First-principles data

Im-3m Na(100) on Fm-3m KCl(100)
functional: r²SCAN+rVV10 with HSE06 band edges
remark: this method failed a lab check: a barrier's change between two metals on one substrate
electron injection barrier: 0.983 eV
hole injection barrier: 5.61 eV

PrMg2 (110) (Fd-3m)/CdS (110) (F-43m) interface
functional: r²SCAN+rVV10 with HSE06 band edges
remark: this method failed a lab check: a barrier's change between two metals on one substrate; 4f levels left out
electron injection barrier: -0.156 eV
hole injection barrier: 2.27 eV

Au (110) (Fm-3m)/BaCu2Se2 (101) (Pnma) interface
functional: r²SCAN+rVV10 with HSE06 band edges
remark: this method failed a lab check: a barrier's change between two metals on one substrate
electron injection barrier: 1.18 eV
hole injection barrier: 0.514 eV

Gd2BiO2 (001) (I4/mmm)/ZnAl2Te4 (100) (I-4) interface
functional: r²SCAN+rVV10 with HSE06 band edges
remark: this method failed a lab check: a barrier's change between two metals on one substrate; 4f levels left out
electron injection barrier: 1.80 eV
hole injection barrier: 0.400 eV

W (110) (Im-3m)/Sr2PdO3 (001) (Immm) interface
functional: r²SCAN+rVV10 with HSE06 band edges
remark: this method failed a lab check: a barrier's change between two metals on one substrate
electron injection barrier: 0.372 eV
hole injection barrier: 1.66 eV

Hf5Te4 (100) (I4/m)/MgGeP2 (100) (I-42d) interface
functional: r²SCAN+rVV10 with HSE06 band edges
remark: this method failed a lab check: a barrier's change between two metals on one substrate
electron injection barrier: 0.963 eV
hole injection barrier: 1.12 eV

YPt2 (111) (Fd-3m)/Nb2O5 (100) (C2/c) interface
functional: r²SCAN+rVV10 with HSE06 band edges
remark: this method failed a lab check: a barrier's change between two metals on one substrate
electron injection barrier: 0.216 eV
hole injection barrier: 3.89 eV

Fm-3m Al(111) on R-3m Ba3As2O8(0001)
functional: r²SCAN+rVV10 with HSE06 band edges
remark: this method failed a lab check: a barrier's change between two metals on one substrate
electron injection barrier: 1.21 eV
hole injection barrier: 5.06 eV